Computed values

Crystal; Space group; System; Functional; Remark; Result
C1 Ti2; P-3m1; -; hybrid DFT (HSE06); without LO-TO splitting; highest Γ-point phonon frequency 641 cm-1
Al1 Ga6 N8 Sc1; P-42m; -; DFT-LDA; -; theoretical Eg (direct) 2.453 eV
Ca1 Ge4 Ir4 Sr1; Cmmm; (001) in-plane biaxial strain of +1%; PET-OMat-S (machine-learned potential); -; "energy relative to the unstrained structure 2.426 meV/atom; mean biaxial stress (tension positive) 2.003 GPa"
ordered Ba0.5Ca0.5O; P63/mmc; -; r2SCAN+D3(BJ)-ATM; -; electron band mass 0.71 m_e
Ca5 O1 Se4; I-4m2; -; MACE-MPA-0+D3(BJ) (machine-learned potential); without LO-TO splitting; highest Γ-point phonon frequency 309 cm-1
Li3 O4 Ta1; I-42m; -; GAM; without LO-TO splitting; highest Γ-point phonon frequency 808 cm-1
RuIrCu; P4/nmm; -; PET-OMat-S (machine-learned potential); -; compression modulus 230 GPa
C1 Cr1 N2 Nb2; Immm; ε_biax = +3% in the (010) plane, all other strains zero; hybrid DFT (HSE06); -; magnetic moment 0.00 μB/atom
B4 Ca2 N1 O1 Zn4; Cmmm; at the lattice parameters of Ca2Co4B4ON; DFT (r2SCAN); -; "⟨dNN⟩ 1.794 Å; ⟨d⟩ from the Zn site to its 4 NNs 2.099 Å"
Y2Au2Te; P-6m2; -; DFT (r2SCAN); -; compression modulus 72 GPa
Al4 Bi3 Ga2 P3; P-4m2; -; PET-MAD-S 1.6+D3(BJ) (machine-learned potential); without LO-TO splitting; highest Γ-point phonon frequency 394 cm-1
Au4 Nb1; Fmmm; -; DFT (r2SCAN); -; "average DOS within approximately ±0.4 eV of the Fermi level 0.483 states/eV per atom; highest Γ-point phonon frequency of the simulation cell 202.8 cm-1"
Nb2V4N3; C2; -; hybrid DFT (HSE06); -; average DOS within approximately ±0.2 eV of the Fermi level 0.349 states/eV per atom
Cd1 O16 W4 Zn3; P2; (100) in-plane biaxial strain of -1%; DFT (PBEsol); -; static dielectric constant ε0 18.0
Al1 B1 Ga1 P2 Sb1; C2; -; DFT-LDA; -; mean atomic volume 19.0 Å³ per atom
Pt5 Si1; P-1; -; DFT (r2SCAN); -; "average DOS within approximately ±0.4 eV of the Fermi level 0.726 states/eV per atom; highest Γ-point phonon frequency of the simulation cell 396.9 cm-1"
Cu1 Rh1 Te4; P2/m; at a pressure of 8 GPa; OFR2; -; average DOS within approximately ±0.2 eV of the Fermi level 0.443 states/eV per atom
Co4 Ga3 Mn1; R-3m; (0001) in-plane biaxial strain of -3.6%; DFT-LDA; -; magnetic moment 0.54 μB/atom
Co6 Ta1 W1; P4/mmm; -; DFT-LDA; -; average DOS within approximately ±0.2 eV of the Fermi level 0.906 states/eV per atom
Ga1 Li1 Ni1 Sr1; R3m; -; DFT (r2SCAN); -; mean atomic volume 20.9 Å³ per atom
Hf5 Sc1; P-62m; -; PET-OMAD-S (machine-learned potential); -; mean atomic volume 21.8 Å³ per atom
Se2 Sn1 Te2 Zr1; P3m1; -; rVV10; -; "average DOS within approximately ±0.2 eV of the Fermi level 0.300 states/eV per atom; Hill-averaged shear modulus GH 11.89 GPa; E_VRH 31.59 GPa; elastic constant C11 70.70 GPa; elastic constant C12 27.26 GPa; elastic constant C13 16.37 GPa"
NiRh2; Immm; -; WC; -; "average DOS within approximately ±0.2 eV of the Fermi level 1.705 states/eV per atom; Fermi-surface average of vF 2.690 10⁵ m/s"
CdSnZn2Te4; I-4; -1.5% uniaxial strain along [001]; DFT-LDA; -; mean atomic volume 31.6 Å³ per atom
I1 O6 Pb1 Sc1; P312; -; MACE-MPA-0 (machine-learned potential); -; enthalpy of formation -1.65 eV atom⁻¹
Ag2 La3 Li1 O6; C2/m; -; AM05; -; theoretical Eg (direct) 3.110 eV
SrLaIr; Cmcm; -; HSEsol; -; theoretical Eg 0.00 eV
Br4 Cl1 I1 In2; Cm; -; rVV10; -; enthalpy of formation -1.08 eV atom⁻¹
Al1 P1 S1 Zn1; R3m; (10-10) in-plane biaxial strain of -1%; PBE0-1/3; -; theoretical Eg 4.16 eV
Nb1 Ru3; Pmm2; at the lattice parameters of MoRu3; HISS; -; "average DOS within approximately ±0.2 eV of the Fermi level 0.814 states/eV per atom; Fermi-surface average of vF 4.627 10⁵ m/s"
As1 B1 Si2; I-42d; -; DFT (PBEsol); without LO-TO splitting; highest Γ-point phonon frequency 746 cm-1
Al1 As2 Ga1 In2 Sb2; Pm; ε_biax = +3% in the (001) plane, all other strains zero; DFT (r2SCAN); -; lowest Γ-point phonon frequency excluding acoustic modes (imaginary reported as negative) 47.30 cm-1